Simulation summary

monoclinic PtNi<sub>2</sub>F<sub>8</sub> (space group C2/m) / r²SCAN+U shifted to the HSE06 gap / direct-transition absorption onset at α = 1 × 10⁴ cm⁻¹: 4.32 eV / computed E<sub>onset</sub> − E<sub>g</sub>: 0.14 eV / direct-transition absorption onset at α = 10 × 10⁴ cm⁻¹: 5.15 eV / direct contribution to the absorption coefficient at 589 nm: 0.00 per μm / theoretical maximum power conversion efficiency of a 0.5 μm thick solar cell from direct absorption: 0.0 %
orthorhombic Pd<sub>3</sub>Ni<sub>2</sub>Ti<sub>3</sub> (space group Immm) / DFT (r2SCAN) / volume: 14.1 Å3/atom
triclinic Fe<sub>10</sub>O<sub>11</sub>F<sub>9</sub> (space group P1) / r²SCAN+U / average partial charge on iron by Bader partitioning: 1.99 e / average partial charge on oxygen by Bader partitioning: -1.17 e / average partial charge on fluorine by Bader partitioning: -0.79 e
cubic MnK<sub>6</sub>F<sub>8</sub> (space group Fm-3m) / r²SCAN+U / saturation magnetic polarisation J<sub>s</sub>: 0.20 T
La6SbP3S2 (space group C2/m) / r²SCAN+rVV10 / density of states at the Fermi level: 0.32 per eV per atom
γ-NH4Br (space group P4/nmm) / r²SCAN+rVV10 / electron band mass: 0.35 m_0
rhombohedral GaNi<sub>8</sub>Zr<sub>3</sub> (space group R3m) / DFT (r2SCAN) / net spin moment: 0.05 μ_B/atom
monoclinic Rh<sub>3</sub>Ni<sub>2</sub> (space group C2/m) / DFT (r2SCAN) / plasma frequency ω<sub>p</sub>: 4.78 eV / Fermi-surface rms average of v<sub>F</sub>: 2.93 ×10⁵ m/s / ρλ: 7.26 ×10⁻¹⁶ Ω m² / minimum unscreened plasma frequency: 4.63 eV / maximum plasma frequency: 4.93 eV / resistivity × MFP along the best axis: 6.94 ×10⁻¹⁶ Ω m²